First-principles data

BCl3 adsorbate on Si(110) with a complete Si–H termination layer, coverage 0.80 per nm², intact
functional: r2SCAN+rVV10
shortest non-bonded adsorbate B to surface H distance: 2.60 Å
largest B-Cl bond length change upon adsorption: 0.003 Å